When K2HfSb2 (potassium hafnium antimonide) (Ibam, #72) is calculated with DFT-r2SCAN, the volume per atom is 40 Å³ per atom.
We ran DFT-HSE06 on K2SrGe4 (potassium strontium germanide) (R3m, #160) and found that its volume per atom is 31 Å³ per atom.
When the Li-Ca-Ga compound LiCa2Ga (Fm-3m, #225) is calculated with DFT-PBE, the volume per atom is 26 Å³ per atom.
We ran DFT-PBEsol on LaAcCu2Te4 (lanthanum actinium copper telluride) (C2/m, #12) and found that its volume per atom is 30 Å³ per atom.